DFT results

With SevenNet-l3i5 (machine-learned potential), we obtain for ordered Ta0.75Nb0.25C (Fmmm) a V/N of 11.3 Å3/atom.
Calculations on fcc Al (at 12 gigapascals) with GGA-PBEsol yield a calculated VBM–CBM gap of 0.00 eV. Measurements on Al (Fm-3m) at ambient pressure find a band gap of 0 eV (a metal, no gap).
Calculations on w-BN (ε_biax = +1.6% in the (10-10) plane, all other strains zero) with r2SCAN+D3(BJ)-ATM yield an elastic strain energy of 9.834 meV atom⁻¹ and a mean in-plane stress (negative in compression) of 16.19 GPa.
With r²SCAN, we obtain for cubic Br3CsPb a me* of 0.23 mₑ.